DFT results

rhombohedral Sr₂PdCu₆Si (strontium palladium copper silicide) (R3̄m, rhombohedral) was studied in r2SCAN, where its EFG Vzz (Si) equals 3.10 ×10²¹ V/m² and its ηQ(Si) equals 0.00. Within r2SCAN, AgO (P21/c) is found to have an EFG Vzz (O) of -10.0 ×10²¹ V/m², a ηQ(O) of 0.31, an O quadrupolar coupling constant CQ (absolute value) of 6.22 MHz and a highest nuclear quadrupole resonance frequency of oxygen of 1.83 MHz.